DFT results

Task: estimate the DFT-r2SCAN result for Pt₁₂Mn₃Zr in P4/mmm.
Answer: Zr 4d partial density of states at the Fermi level per eV per Zr atom 0.23, Mn 3d partial density of states at the Fermi level per eV per Mn atom 0.19 and Pt 5d partial density of states at the Fermi level per eV per Pt atom 0.74